CaNb3O6 (space group No. 182) by r²SCAN -> magnetization M 0.00 μ_B/atom
Li3Sb(OH)6F2 (space group No. 12) by r2SCAN+rVV10 -> magnetization M 0.00 μ_B/atom
Hf3O4(CO4) (space group I-42m) by r²SCAN -> calculated bandgap 4.78 eV
TlAl2N2 (space group P3m1) by r²SCAN -> compression modulus 87 GPa